Relaxed structures from a DFT study of the etch step ClF3(g) → ClF (near the surface, with no covalent bond to it) + F (on 1 As) + F (on 1 In) (ClF3 breaking its Cl-F bond) on bare In0.5Ga0.5As(110)

They can include metastable forms, forms that only their symmetry keeps from distorting, and reference structures, such as a clean host or a free molecule. Many lattices were held, and may come from another functional. Learned potentials proposed many of the starting structures, and made any amorphous part.

A slab (30 As, 15 Ga and 15 In atoms), relaxed in r2SCAN+rVV10 with the first 24 atoms held:
60
Lattice="10.1604 0 0 -0.0606 14.3474 0 0 0 27.5" pbc="T T F"
As 9.29 2.441 6
As 2.495 7.223 6.001
As 5.863 12.005 6.002
As 2.868 0.101 6.187
As 6.235 4.884 6.186
As 9.6 9.665 6.185
In 0.324 0.246 6.726
In 3.692 5.027 6.726
In 7.057 9.808 6.729
Ga 7.025 2.679 6.833
Ga 0.23 7.46 6.834
Ga 3.598 12.243 6.835
As 5.894 1.146 8.337
In 0.028 3.471 8.277
As 9.26 5.927 8.338
In 3.393 8.253 8.278
As 2.467 10.711 8.339
In 6.761 13.036 8.279
Ga 3.418 1.101 8.382
Ga 6.785 5.884 8.382
Ga -0.008 10.668 8.379
As 2.648 3.445 8.492
As 6.013 8.226 8.495
As 9.381 13.01 8.493
As 5.93 4.761 10.438
As 9.296 9.551 10.436
As 2.496 14.332 10.439
In 6.845 2.3 10.492
As 9.469 2.269 10.534
Ga 3.443 4.683 10.487
In 0.054 7.091 10.487
As 2.68 7.051 10.534
Ga 6.811 9.475 10.484
As 6.043 11.839 10.537
In 3.415 11.873 10.49
Ga 0.01 14.251 10.49
As 2.527 3.518 12.48
As 5.895 8.305 12.478
As 9.267 13.078 12.482
As 6.065 1.01 12.637
Ga 0.058 3.452 12.596
As 9.433 5.799 12.634
Ga 3.429 8.233 12.598
As 2.643 10.58 12.636
Ga 6.802 13.013 12.599
In 3.439 1.063 12.698
In 6.807 5.849 12.693
In 0.016 10.62 12.702
Ga 7.117 2.6 14.142
Ga 0.324 7.383 14.145
Ga 3.698 12.167 14.143
In 0.296 0.258 14.245
In 3.663 5.04 14.245
In 7.024 9.819 14.252
As 9.462 2.603 14.789
As 2.669 7.384 14.797
As 6.04 12.167 14.795
As 6.135 4.657 14.97
As 9.496 9.434 14.979
As 2.706 14.216 14.974

A slab (30 As, 1 Cl, 3 F, 15 Ga and 15 In atoms), relaxed in r2SCAN+rVV10 with the first 24 atoms held:
64
Lattice="10.1604 0 0 -0.0606 14.3474 0 0 0 27.5" pbc="T T F"
As 9.29 2.441 6
As 2.495 7.223 6.001
As 5.863 12.005 6.002
As 2.868 0.101 6.187
As 6.235 4.884 6.186
As 9.6 9.665 6.185
In 0.324 0.246 6.726
In 3.692 5.027 6.726
In 7.057 9.808 6.729
Ga 7.025 2.679 6.833
Ga 0.23 7.46 6.834
Ga 3.598 12.243 6.835
As 5.894 1.146 8.337
In 0.028 3.471 8.277
As 9.26 5.927 8.338
In 3.393 8.253 8.278
As 2.467 10.711 8.339
In 6.761 13.036 8.279
Ga 3.418 1.101 8.382
Ga 6.785 5.884 8.382
Ga -0.008 10.668 8.379
As 2.648 3.445 8.492
As 6.013 8.226 8.495
As 9.381 13.01 8.493
As 5.928 4.768 10.444
As 9.307 9.556 10.45
As 2.479 14.305 10.396
In 6.828 2.301 10.511
Ga 3.445 4.675 10.494
As 2.673 7.032 10.514
In 0.047 7.078 10.504
Ga 6.821 9.451 10.497
As 6.062 11.829 10.545
In 3.44 11.868 10.467
Ga -0.004 14.283 10.473
As 9.458 2.286 10.554
In 3.449 1.155 12.544
As 2.55 3.593 12.501
As 5.902 8.278 12.477
As 9.287 13.093 12.49
Ga 0.097 3.484 12.603
Ga 3.435 8.144 12.596
As 2.644 10.512 12.564
Ga 6.802 13.024 12.6
As 6.066 1.024 12.693
As 9.413 5.812 12.656
In 0.011 10.61 12.738
In 6.767 5.801 12.75
Ga 3.853 11.885 14.105
Ga 7.061 2.675 14.212
Ga 0.373 7.367 14.163
In 0.004 0.399 14.315
In 7.058 9.751 14.263
In 3.493 4.889 14.59
As 2.495 13.919 14.552
As 2.699 7.396 14.796
As 6.108 12.13 14.832
As 9.427 2.767 14.865
As 6.08 4.695 15.028
As 9.522 9.42 15.007
F 3.392 0.361 15.885
F 2.34 3.779 15.879
Cl 3.667 3.136 17.567
F 4.713 2.652 18.789

A slab (30 As, 1 Cl, 3 F, 15 Ga and 15 In atoms), relaxed in r2SCAN+rVV10 with the first 24 atoms held:
64
Lattice="10.1604 0 0 -0.0606 14.3474 0 0 0 27.5" pbc="T T F"
As 9.29 2.441 6
As 2.495 7.223 6.001
As 5.863 12.005 6.002
As 2.868 0.101 6.187
As 6.235 4.884 6.186
As 9.6 9.665 6.185
In 0.324 0.246 6.726
In 3.692 5.027 6.726
In 7.057 9.808 6.729
Ga 7.025 2.679 6.833
Ga 0.23 7.46 6.834
Ga 3.598 12.243 6.835
As 5.894 1.146 8.337
In 0.028 3.471 8.277
As 9.26 5.927 8.338
In 3.393 8.253 8.278
As 2.467 10.711 8.339
In 6.761 13.036 8.279
Ga 3.418 1.101 8.382
Ga 6.785 5.884 8.382
Ga -0.008 10.668 8.379
As 2.648 3.445 8.492
As 6.013 8.226 8.495
As 9.381 13.01 8.493
As 5.929 4.765 10.437
As 9.296 9.553 10.438
As 2.499 14.333 10.439
In 6.846 2.303 10.491
As 9.471 2.271 10.533
Ga 3.445 4.686 10.486
In 0.052 7.092 10.487
As 2.679 7.052 10.536
Ga 6.811 9.478 10.481
As 6.043 11.84 10.538
In 3.417 11.873 10.49
Ga 0.012 14.255 10.487
As 2.536 3.518 12.479
As 5.904 8.308 12.476
As 9.27 13.087 12.483
As 6.074 1.017 12.643
Ga 0.069 3.447 12.594
As 9.439 5.794 12.63
Ga 3.438 8.234 12.597
As 2.646 10.579 12.637
Ga 6.807 13.019 12.6
In 3.447 1.061 12.699
In 6.814 5.854 12.686
In 0.019 10.631 12.699
Ga 7.138 2.603 14.143
Ga 0.332 7.378 14.14
Ga 3.704 12.165 14.142
In 7.038 9.821 14.248
In 0.303 0.261 14.252
In 3.659 5.033 14.258
As 9.48 2.609 14.796
As 2.676 7.383 14.795
As 6.048 12.167 14.795
As 6.139 4.659 14.955
As 9.508 9.432 14.976
As 2.712 14.215 14.973
F 7.298 2.649 17.518
F 8.981 4.083 18.197
Cl 7.283 3.997 18.429
F 5.584 3.79 18.575

A slab (30 As, 1 Cl, 3 F, 15 Ga and 15 In atoms), relaxed in r2SCAN+rVV10 with the first 24 atoms held:
64
Lattice="10.1604 0 0 -0.0606 14.3474 0 0 0 27.5" pbc="T T F"
As 9.29 2.441 6
As 2.495 7.223 6.001
As 5.863 12.005 6.002
As 2.868 0.101 6.187
As 6.235 4.884 6.186
As 9.6 9.665 6.185
In 0.324 0.246 6.726
In 3.692 5.027 6.726
In 7.057 9.808 6.729
Ga 7.025 2.679 6.833
Ga 0.23 7.46 6.834
Ga 3.598 12.243 6.835
As 5.894 1.146 8.337
In 0.028 3.471 8.277
As 9.26 5.927 8.338
In 3.393 8.253 8.278
As 2.467 10.711 8.339
In 6.761 13.036 8.279
Ga 3.418 1.101 8.382
Ga 6.785 5.884 8.382
Ga -0.008 10.668 8.379
As 2.648 3.445 8.492
As 6.013 8.226 8.495
As 9.381 13.01 8.493
As 9.3 9.52 10.399
As 2.488 14.306 10.421
In 6.818 2.34 10.468
As 9.444 2.277 10.51
Ga 3.45 4.71 10.487
As 5.934 4.796 10.47
In 0.053 7.059 10.526
Ga 6.82 9.424 10.527
In 3.449 11.85 10.488
As 6.071 11.804 10.528
Ga 0.013 14.274 10.461
As 2.685 7.065 10.557
Ga 0.102 3.589 12.441
As 9.263 13.069 12.41
As 6.014 0.933 12.544
As 2.55 3.532 12.495
Ga 3.472 8.212 12.648
As 5.945 8.313 12.557
In 0.035 10.601 12.619
As 2.672 10.568 12.621
Ga 6.796 12.933 12.618
In 3.389 1.046 12.67
As 9.466 5.883 12.737
In 6.841 5.847 12.759
Ga 6.801 2.558 14.108
Ga 3.758 12.1 14.146
As 9.273 2.267 14.33
In 3.618 5.063 14.313
In 0.383 14.28 14.28
Ga 0.308 7.354 14.516
In 7.067 9.721 14.47
As 6.076 12.14 14.827
As 2.74 7.418 14.862
As 9.629 9.633 14.926
As 6.085 4.608 15.036
As 2.823 14.19 15.017
F 9.771 3.247 15.716
F 9.742 6.394 16.062
F 6.401 8.198 16.186
Cl 7.937 7.225 16.274
